Task: estimate the r²SCAN+D4 result for SeOBr<sub>2</sub> (I-4).
Answer: volume 29.4 Å³/atom

Task: estimate the DFT-r2SCAN result for Na2ZrGe2O7 (C2/c).
Answer: net magnetic moment 0.00 μB/atom